Computed values

Crystal & Space group & Method & Remark & Energy relative to the composition-weighted average of TiNbRu$_2$ and TiNbCo$_2$ in their P4/mmm forms [meV atom⁻¹] \\
\hline
orthorhombic Ti$_2$Nb$_2$Co$_3$Ru & Fmmm, orthorhombic & DFT (PBE) & doubtful: it includes the strain energy of another functional's geometry & 0.812 \\